BaSi(AsO4)2 (C2/m)
functional: r2SCAN + spin-orbit coupling
spin-splitting energy ΔE (VB): 0.00 meV
linear-in-k valence-band spin-splitting parameter: 0.00 eV Å
conduction band spin-splitting energy: 0.00 meV
k-linear conduction-band spin-splitting coefficient: 0.00 eV Å

C₁₁H₁₁NO₅Zn (P2₁)
functional: r2SCAN + spin-orbit coupling
spin-splitting energy ΔE (VB): 0.00 meV
conduction band spin-splitting energy: 0.00 meV

Cu6Zn3Sn3Se4S8 (Cm)
functional: r2SCAN + spin-orbit coupling
spin-splitting energy ΔE (VB): 1 meV
linear-in-k valence-band spin-splitting parameter: 0.18 eV Å
conduction band spin-splitting energy: 13 meV
k-linear conduction-band spin-splitting coefficient: 0.78 eV Å

C4H12N2O13Sr2 (P-1)
functional: r2SCAN + spin-orbit coupling
spin-splitting energy ΔE (VB): 0.00 meV
linear-in-k valence-band spin-splitting parameter: 0.00 eV Å
conduction band spin-splitting energy: 0.00 meV
k-linear conduction-band spin-splitting coefficient: 0.00 eV Å

K4I2O9 (P63/mmc)
functional: r2SCAN + spin-orbit coupling
spin-splitting energy ΔE (VB): 0.00 meV
linear-in-k valence-band spin-splitting parameter: 0.00 eV Å
conduction band spin-splitting energy: 0.00 meV
k-linear conduction-band spin-splitting coefficient: 0.00 eV Å

Ba₂HOAt (C2/m)
functional: r2SCAN + spin-orbit coupling
spin-splitting energy ΔE (VB): 0.00 meV
linear-in-k valence-band spin-splitting parameter: 0.00 eV Å
conduction band spin-splitting energy: 0.00 meV
k-linear conduction-band spin-splitting coefficient: 0.00 eV Å

barite-type BaBeF₄
functional: r2SCAN + spin-orbit coupling
spin-splitting energy ΔE (VB): 0.00 meV
linear-in-k valence-band spin-splitting parameter: 0.00 eV Å
conduction band spin-splitting energy: 0.00 meV
k-linear conduction-band spin-splitting coefficient: 0.00 eV Å

La₂AuAlSe₅ (Cmc2₁)
functional: r2SCAN + spin-orbit coupling
spin-splitting energy ΔE (VB): 40 meV
linear-in-k valence-band spin-splitting parameter: 0.23 eV Å
conduction band spin-splitting energy: 0.00 meV

Cs₂Pt(CN)₄Br₂ (C2/c)
functional: r2SCAN + spin-orbit coupling
spin-splitting energy ΔE (VB): 0.00 meV
linear-in-k valence-band spin-splitting parameter: 0.00 eV Å
conduction band spin-splitting energy: 0.00 meV
k-linear conduction-band spin-splitting coefficient: 0.00 eV Å

LaAlTe₃ (C2/m)
functional: r2SCAN + spin-orbit coupling
spin-splitting energy ΔE (VB): 0.00 meV
linear-in-k valence-band spin-splitting parameter: 0.00 eV Å
conduction band spin-splitting energy: 0.00 meV
k-linear conduction-band spin-splitting coefficient: 0.00 eV Å

CeCl3F (C2/m)
functional: r2SCAN + spin-orbit coupling
spin-splitting energy ΔE (VB): 0.00 meV
linear-in-k valence-band spin-splitting parameter: 0.00 eV Å
conduction band spin-splitting energy: 0.00 meV
k-linear conduction-band spin-splitting coefficient: 0.00 eV Å

AuGaO₂ (P6₃/mmc)
functional: r2SCAN + spin-orbit coupling
spin-splitting energy ΔE (VB): 0.00 meV
linear-in-k valence-band spin-splitting parameter: 0.00 eV Å
conduction band spin-splitting energy: 0.00 meV
k-linear conduction-band spin-splitting coefficient: 0.00 eV Å